Calculated properties

- wurtzite AlN, Sc-Sc pair (Sc_Al–Sc_Al), charge 0, atom: Sc with 5 N at 2.04 to 2.88 Å, part of the defect: r2SCAN Bader charge of Sc (ground state) 1.84 e
- wurtzite GaN [P6₃mc], B-Sc pair (B_Ga–Sc_Ga), charge 0, atom: Sc with 4 N at 2.05 to 2.10 Å, part of the defect: r2SCAN Bader charge of Sc (ground state) 1.88 e